* Ca2MgSe3 [Immm]: HSE06 optical absorption threshold at 10 per micron 4.425 eV, 589 nm reflectivity 16.82 %, n at 589 nm 2.390, 589 nm extinction coefficient 0.000, n at 193 nm 2.567, 193 nm extinction coefficient 1.538